Simulation summary

Rh(CH2CHCH2)3(ads) → Rh(CH2CHCH2)2(ads) + CH2CHCH2(ads) on O-covered Rh(111), initial O coverage 10.2 atoms nm⁻², slab area 1.57 × 10⁻¹⁴ cm² per cell; optB88-vdW//rev-vdW-DF2 (remark: the same calculation in rev-vdW-DF2 missed its lab check on clean surfaces' barriers; the path may rise further; any barrier to entering the layer is left out; only an estimate, as no saddle converged); ETS relative to the gas-phase reactant: -1.33 eV
gas-phase dissociative electron attachment e⁻ + TiCl3(StBu) → TiCl3⁻ + StBu; r²SCAN-D4//ωB97X-D3(BJ) (remark: not checked against measurements); Eth (thermochemical, 0 K): 1.14 eV
Si(100)-(2×1) with every dimer capped by one OH and one H, the OH groups aligned on one side of the row, C atom (in C11H24N3Zr; bonded to 3 H and N; C-N 1.45 Å; one of 2 alike) of reacted ZrCp(NMe2)3 (turned into C11H24N3Zr (with H from the slab, on O)), adsorbed at an areal density of 0.85/nm²; PBEsol ΔSCF on r²SCAN+rVV10 geometries (remark: not checked against measurements; other products may be lower); ΔEB(C 1s) vs. gas-phase CpZr[N(CH3)2]3 (C bonded to 3 H and N): -1.70 eV
regular Si-N bond near the interface of nitrided SiO2 on 4H-SiC(11-20), 0.8 Å into the 4H-SiC from interface 1, total charge 0, reaction: among the atoms of Si-N + H2O, a step that breaks Si-O and O-H and forms Si-O, Si-O and N-H; RPBE + transition-state theory with a kT/h prefactor (remark: one path at one site in one model; a more direct path may be much lower; not checked against measurements); log₁₀ of the forward reaction rate (s⁻¹) including zero-point energy at 125 °C: -10.8; log₁₀ of the forward reaction rate (s⁻¹) including zero-point energy at 400 °C: -0.9; log10 kr (s⁻¹, ZPE-corrected, T = 125 °C): -3.0; log10 kr (s⁻¹, ZPE-corrected, T = 400 °C): 3.8
amorphous InGaZnO_x (In/Ga/Zn molar ratio 5/1/6), O atom (bonded to 2 In and 2 Zn; 2.60 Å from the defect) at interstitial H (charge +1; as a hydroxyl; nearest metals Zn at 2.5 Å, In at 2.6 Å, In at 2.7 Å, In at 3.1 Å and Ga at 3.2 Å); r²SCAN (remark: not checked against measurements; a learned potential made the glass; without the cell's charged background, about 0.2 eV higher per unit of positive charge; with the core hole its sign may differ); O 1s XPS binding energy shift (initial-state approximation) referenced to the mean of all O sites in the defect-free film: -0.02 eV; initial-state contribution to the O 1s binding energy shift, referenced to the same atom with no defect present: -0.08 eV
atomic H on OH-terminated amorphous Ta2O5 (4.7 OH nm⁻²), areal density of adsorbates: 0.79 nm⁻²; RPBE-D3//r²SCAN+rVV10 (remark: not checked against measurements; one small patch, and a learned potential made the glass; the surface is metastable, as it has a lower form); energy of adsorption, negative when adsorption is favorable: -1.54 eV; binding energy relative to ½ H2 (negative = more stable than ½ H2): 0.75 eV
gas-phase dissociative ionization e⁻ + GaMe(nPr) → GaMe + nPr⁺ (rearranged) + 2 e⁻; PBE0-D3(BJ)//ωB97X-D3(BJ) (remark: not checked against measurements); Eth (thermochemical, 0 K): 8.45 eV
bare TiN(100) slab, reaction WF6 → WF5* + F* at a full inhibitor layer of bis(dimethylamino)dimethylsilane (bound by SiMe2(NMe2)2 → SiC4H12N* + C2H6N*; 1.1 per nm²), 1.78 nm² periodic slab, gas held at 10 Pa; transition-state theory on r²SCAN+rVV10 (remark: not checked against measurements; with estimated vibrations); activation energy for reaction out of the adsorbed state from the Arrhenius equation at 400 °C: 0.73 eV; log10 of the prefactor of the reaction from the adsorbed state in s⁻¹ at 400 °C: 13.3; lg(k/s⁻¹) for the reaction starting from the adsorbed state, 400 °C: 7.8; log10(k_−1/s⁻¹) for the reverse step at 400 °C: -1.9; lg of the reactive collision probability at the surface at 400 °C: 0.0